First-principles data

formula; case; method; result
gaseous Al(NCO)2; name: bis(isocyanato)aluminium; ωB97X-D3(BJ); "Al–N interatomic distance (central atom to ligand) 1.775 Å; angle N-Al-N 116 deg"
transition state of the gas-phase ligand exchange Cu(iPr-amd) + AlH(CH3)2 → CuH + Al(iPr-amd)(CH3)2; "singlet path, step 2 of 2; iPr-amd: N,N'-diisopropylacetamidinate"; ωB97X-D3(BJ); "distance between the Al and N atoms that become bonded in the reaction 1.91 Å; MBO(Al–N) for the bond formed during the reaction 0.94"
gas-phase ligand exchange Al(N(CH3)2)3 + AlH3 → AlH(N(CH3)2)2 + AlH2(N(CH3)2); -; ωB97X-D3(BJ); "reacting Al-N bond length in reactant 1 1.78 Å; Mayer bond order of the reacting Al-N bond in the first reactant 1.11; q_Hirshfeld(Al) in the first reactant 0.58 e; length of the reacting Al–H bond in the second reactant 1.59 Å; MBO(Al–H) for the reacting bond in the second reactant 0.95; Hirshfeld charge on Al in the second reactant 0.49 e"
product complex of the gas-phase ligand exchange Al(N(CH3)2)3 + AlH3 → AlH(N(CH3)2)2 + AlH2(N(CH3)2); spin multiplicity 1; ωB97X-D3(BJ); "Al–N separation for the bond that undergoes scission in the reaction 1.97 Å; Al–N Mayer BO (bond cleaved in the reaction) 0.64; Al–H separation for the bond that undergoes scission in the reaction 3.96 Å; Al–H Mayer BO (bond cleaved in the reaction) 0.00; distance between the Al and H atoms that become bonded in the reaction 1.59 Å; MBO(Al–H) for the bond formed during the reaction 0.99"
protolytic ligand substitution of Al(CH3)3(g) with HN(CH3)2(g) that produces Al(N(CH3)2)(CH3)2(g) and releases CH4(g); -; ωB97X-D3(BJ); "length of the new aluminum–nitrogen bond in the first reaction product 1.78 Å; MBO(Al–N) for the new bond in the first product 1.14; charge on Al in the first product from Hirshfeld population analysis 0.57 e; distance between the newly bonded H and C atoms in the second product 1.10 Å; H–C Mayer bond order in the second product (new bond) 1.00"
intermediate in the aqueous cleavage of the Al-N bond of Al(OH)2(H2O)-NHAl(OH)2(H2O) (a cluster model of AlN) by HF with H3O⁺; "3 further explicit waters, etchant at 1 mol/L, its parts already together, a path on which the metal first binds the new group; at this point: with the bond whole and a new group other than water on the metal"; B3LYP-D4/C-PCM; "Al-N bond distance (bond to the leaving group) 1.972 Å; aluminum–fluorine distance in the new bond 1.755 Å; ∠(new ligand–central atom–leaving group) 175 deg"
transition state of the gas-phase ligand exchange Ru(Me-amd)2(CO)2 + Al(CH3)3 → Ru(Me-amd)(CH3)(CO)2 + Al(Me-amd)(CH3)2; "singlet path, step 2 of 2; Me-amd: N,N'-dimethylacetamidinate"; ωB97X-D3(BJ); "distance between the Al and N atoms that become bonded in the reaction 1.91 Å; MBO(Al–N) for the bond formed during the reaction 0.92"
second transition state of Al-N bond rupture in the wet etching of AlN by aqueous H2PO4⁻ (cluster model Al(OH)2(H2O)-NHAl(OH)2(H2O)); "3 further explicit waters, etchant at 1 mol/L, a path on which the metal first binds the new group; at this point: Al-N breaks"; B3LYP-D4/C-PCM; "Al-N bond distance (bond to the leaving group) 2.908 Å; unsigned wavenumber of the imaginary mode 108 cm-1"